Calculated properties

Within PBEsol on HSE06 geometries, B incorporated on the Si sublattice paired with Ga incorporated on the Si sublattice (B_Si–Ga_Si) in alpha-quartz SiO2 (charge -1, spin 1/2, about C1 symmetry, nucleus: Si with 4 O at 1.60 to 1.62 Å, 3.56 Å from the atom with the most spin) (remark: the isotropic part lacks core polarization) is found to have a Si-29 contact hyperfine constant of 5.73 MHz and an anisotropic part b of the silicon-29 hyperfine interaction (where A∥ = a + 2b) of -0.56 MHz. Interstitial Si in β-Si3N4 (P63/m) (charge -1, spin 1/2, about Cs symmetry, nucleus: Si with 4 N at 1.83 to 1.84 Å and 1 Si at 2.28 Å, 2.28 Å from the atom with the most spin) was studied in DD-PBE0 on HSE06 geometries (remark: the isotropic part lacks core polarization), where its Si-29 contact hyperfine constant equals 20.9 MHz and its anisotropic part b of the silicon-29 hyperfine interaction (where A∥ = a + 2b) equals 0.77 MHz. Within DD-PBE0 on HSE06 geometries, O on C's site next to interstitial F in 4H-SiC (P63mc) (4H polytype, charge 0, spin 1/2, on the quasi-cubic site of C, about Cs symmetry, nucleus: Si with 4 C at 1.87 to 1.89 Å, 2.73 Å from the atom with the most spin, mean of 2 alike) (remark: the isotropic part lacks core polarization) is found to have a Si-29 contact hyperfine constant of -8.02 MHz and an anisotropic part b of the silicon-29 hyperfine interaction (where A∥ = a + 2b) of -1.82 MHz. An Os interstitial (Os_i) in diamond cubic Si (charge 0, spin 1, about Td symmetry, nucleus: Si with 4 Si at 2.32 to 2.39 Å and 1 Os at 2.45 Å, 2.45 Å from the atom with the most spin, mean of 4 alike) was studied in PBEsol on HSE06 geometries (remark: the isotropic part lacks core polarization), where its Si-29 contact hyperfine constant equals -8.02 MHz and its anisotropic part b of the silicon-29 hyperfine interaction (where A∥ = a + 2b) equals 4.41 MHz.